According to r2SCAN+rVV10, hexagonal GaN(10-10)/hexagonal MoTe2(0001) has a work of separation of 0.489 J m⁻², a shortest nearest-neighbour distance across the interface of 3.28 Å and an interface dipole of 0.257 eV. At the r2SCAN+rVV10 level, TiO2(101) [P4_2/mnm]/SrSb2O6(10-11), fit 2 shows a work of separation of 1.27 J m⁻², a shortest nearest-neighbour distance across the interface of 1.88 Å and an interface dipole of 0.0146 eV.